Formula	System	Functional	Remark	Oxygen-17 quadrupolar coupling C_Q [MHz]
InGaZnO4 (amorphous, low density, 5.53 g/cm³)	O atom (bonded to 2 In and 1 Zn at 1.97 to 2.09 Å), pristine structure from quench run 7	LAK on r2SCAN geometries	such values missed their lab check; a learned potential made the glass	4.54